Calculated properties

Q: What does PBEsol ΔSCF on r2SCAN+rVV10 geometries give for a surface Zr atom (bonded to 6 O, and to N of the adsorbate; 0.8 Å below the adsorbate-free surface's top heavy atom) beside the adsorbed product of the step SiMe3(NMe2) → SiMe3* + NMe2* on bare m-ZrO$_2$(-111) surface (adsorbate coverage of 0.75 per nm²) (remark: its lab check passed, but had no case like this; its calibration, in a metal, may not carry over; the product may have lower forms; less sure for a transition metal in a compound)?
A: The Zr 3d5/2 core-electron binding energy (CEBE) from the adsorbate-free substrate's vacuum level on a scale anchored to one measured line is 186.56 eV.